Os₂YB₂ [Fddd, #70] by DFT-PBE → volume 14.7 A^3/atom
BiAgCa₂ [Fm3̄m, #225] by DFT-r2SCAN → calculated density 5.92 g/cc, energy relative to the most stable decomposition products 93 meV atom⁻¹, cohesive energy of the solid 3.01 eV/atom, N(EF) 0.043 per eV per atom
AlFeO₂F₂ [I4₁md, #109] by r2SCAN+rVV10 → volume 10.1 A^3/atom
PNH₂Br₃ [P1̄, #2] by r2SCAN+D4 (remark: without LO-TO splitting) → maximum zone-center phonon frequency (no LO-TO splitting) 3450 1/cm
Ba2P2S6 [R-3m] by r2SCAN+rVV10 → heat of formation -1.37 eV/atom
ZnPd₂Ca₂ [Immm, #71] by DFT-r2SCAN → volume 21.2 A^3/atom
V₂K₄O₇ [C2/m, #12] by r2SCAN+U → calculated band gap Eg 3.83 eV
Pb₆Tl₂Te₇ [Fm3̄m, #225] by r2SCAN+rVV10 → compression modulus 32 GPa
AuMg₃ [I4̄, #82] by DFT-r2SCAN → heat of formation -0.40 eV/atom
PbTiZr₂ [P4₂/mmc, #131] by DFT-PBE → heat of formation -0.10 eV/atom
BiOsSe [P21/c] by r2SCAN+rVV10 → volume 21.1 A^3/atom
NiLiO₂ [Pmmn, #59] by r2SCAN+U → maximum local magnetic moment 0.92 μB, magnetisation μ0M 0.00 T, energetic preference for ferromagnetism over the lowest-lying alternative ordering -86 meV per magnetic atom